DFT results

compound; space group; system; theory; result
ordered Ta0.25Nb0.75BeB; P-6m2; (0001) surface plane; DFT (r2SCAN); surface energy σ 3.9 J m-2
YZrFe2Ir2; Imm2; -; DFT (r2SCAN); "density 11.29 g/cc; atomisation energy per atom 6.15 eV/atom; density of states at the Fermi level 0.573 per eV per atom"